First-principles data

- ordered In0.75Ga0.25N [Pc]: r²SCAN average distance from the Ga site to its 4 nearest neighbors 1.983 angstrom
- Y3Sc2GaN6 [P2/m]: r²SCAN average distance from the Ga site to its 4 nearest neighbors 2.230 angstrom